Simulation summary

Compound & Case & Functional & Remark & Initial-state O 1s binding energy relative to the average for oxygen in the defect-free film [eV] & O 1s binding energy shift in the initial-state approximation, relative to the same atom without the defect [eV] \\
\hline
amorphous InGaZnO4 of low density (5.24 g/cm³) & O atom (bonded to 2 In and 1 Zn; 2.39 Å from the defect) at interstitial H (charge +1; as a hydroxyl; nearest metals Ga at 2.3 Å, Zn at 2.6 Å, In at 2.6 Å, Zn at 3.1 Å and Zn at 3.4 Å) & r2SCAN meta-GGA & not checked against measurements; a learned potential made the glass; without the cell's charged background, about 0.2 eV higher per unit of positive charge; with the core hole its sign may differ & -0.41 & 0.21 \\